| Formula | Case | Theory | Remark | Average cation Bader charge in cation layer 1 [e] | Average cation Bader charge in cation layer 2 [e] | Average cation Bader charge in cation layer 3 [e] | Average cation Bader charge in cation layer 4 [e] | Average cation Bader charge in cation layer 5 [e] | Average cation Bader charge in cation layer 6 [e] |
|---|---|---|---|---|---|---|---|---|---|
| (001)-oriented polar orthorhombic Hf0.5Zr0.5O2 (space group Pca2_1) between short-circuited nitrogen-terminated TiN(111) electrodes | 8 cation planes thick, ordered alloy, rock-salt TiN strained to fit the film, abrupt single-domain model, polarization counted from cubic fluorite, with 1/2 H added for each outermost cation at its top interface, polarized away from the top interface, planes counted from the interface that the polarization points away from | r²SCAN+rVV10 | not checked against measurements; an electrode reconstructed | 2.63 | 2.66 | 2.66 | 2.66 | 2.67 | 2.67 |
| a shorted capacitor of tetragonal (P4mm) PbZr0.5Ti0.5O3 (001) between Pt(001) electrodes | 16 cation planes thick, ending in (Zr,Ti)O2 below and PbO above, ordered alloy, fcc Pt strained to fit the film, abrupt single-domain model, polarized toward the top interface, planes counted from the interface that the polarization points away from | r²SCAN+rVV10 | not checked against measurements | 2.39 | 1.41 | 2.46 | 1.40 | 2.46 | 1.40 |
| zero-bias MIM junction of FE Hf0.5Zr0.5O2(001) (Pca2_1) with Mo(110) on both sides | 8 cation planes thick, ordered alloy, bcc Mo strained to fit the film, abrupt single-domain model, polarization counted from cubic fluorite, with Zr in place of all the outermost cations at its top interface, polarized away from the top interface, planes counted from the interface that the polarization points away from | r²SCAN+rVV10 | not checked against measurements | 2.46 | 2.67 | 2.67 | 2.67 | 2.67 | 2.67 |
| RuAl(110)/Pca2_1-Hf0.5Zr0.5O2(001)/RuAl(110) heterostructure under short-circuit boundary conditions | 8 cation planes thick, ordered alloy, CsCl-type RuAl strained to fit the film, abrupt single-domain model, polarization counted from cubic fluorite, with 1/2 O removed for each outermost cation at its top interface, polarized away from the top interface, planes counted from the interface that the polarization points away from | r²SCAN+rVV10 | not checked against measurements | 2.36 | 2.67 | 2.67 | 2.67 | 2.67 | 2.67 |
| wurtzite AlN(0001) film sandwiched between two Pt(111) electrodes under short-circuit boundary conditions | 8 cation planes thick, fcc Pt strained to fit the film, abrupt single-domain model, with 2/3 N added for each outermost cation at its top interface, polarized toward the top interface, planes counted from the interface that the polarization points away from | r²SCAN+rVV10 | not checked against measurements; an electrode reconstructed | 2.40 | 2.40 | 2.40 | 2.40 | 2.40 | 2.40 |